Computed values

[r2SCAN+rVV10] Ca3MgPSbI2 (No. 6), constrained to the Ca3MgPAsI2 lattice: calculated energy gap = 0.79 eV